Calculated properties

AgHg₂InSe₄(31-3) (Cm)
functional: r2SCAN+rVV10
surface energy: 0.3 J/m²

Hf2GaC (P63/mmc)
functional: r2SCAN
bulk modulus: 150 GPa